Simulation summary

A (001) slab of BaRhIn₂ [Cmcm, No. 63] (thickness t = 4.0 Å) was studied in r2SCAN, where its surface formation energy equals 0.90 J m-2. The (101) surface of SrGaAlSe4 [P4/nbm] (12.0 Å film) was studied in PBEsol, where its surface formation energy equals 0.62 J m-2. Within PBEsol, a (100) slab of Y₂Sc₂CSb₂ [I4/mmm, No. 139] (thickness t = 6.7 Å) is found to have a surface formation energy of 1.23 J m-2. Within HISS, a (101) slab of NbCrN [P4/nmm, No. 129] (thickness t = 5.5 Å) (remark: doubtful: it includes the strain energy of another functional's geometry) is found to have a surface formation energy of 4.05 J m-2. Within r2SCAN, the (010) surface of Al2B2N3As [Cm] (5.3 Å film) is found to have a surface formation energy of 1.12 J m-2. Within AM05, a (100) slab of Ge₃C [Imm2, No. 44] (thickness t = 9.3 Å) (remark: doubtful: it includes the strain energy of another functional's geometry) is found to have a surface formation energy of -0.03 J m-2. A (010) slab of Pd₂NiTe₂ [Ibam, No. 72] (thickness t = 22.5 Å) was studied in MACE-MPA-0 (machine-learned potential), where its surface formation energy equals 0.18 J m-2. The (001) surface of PtSbAs [P213] (15.6 Å film) was studied in HSE06 (remark: doubtful: it includes the strain energy of another functional's geometry), where its surface formation energy equals 0.99 J m-2. Within r²SCAN+SOC, the (110) surface of Rb2Te5 [C2/m] (13.5 Å film) (remark: doubtful: it includes the strain energy of another functional's geometry) is found to have a surface formation energy of 0.14 J m-2. Within HSE06, a (110) slab of BeCd₂O₃ [Cmc2₁, No. 36] (thickness t = 5.0 Å) is found to have a surface formation energy of 1.14 J m-2. Within MEAM (force field), a (100) slab of Cr₅Mn [C2/m, No. 12] (thickness t = 12.6 Å) is found to have a surface formation energy of 2.29 J m-2. A (100) slab of ordered ZnSn₀.₅Ge₀.₅As₂ [I4̄, No. 82] (thickness t = 5.7 Å) was studied in HSE06, where its surface formation energy equals 0.75 J m-2.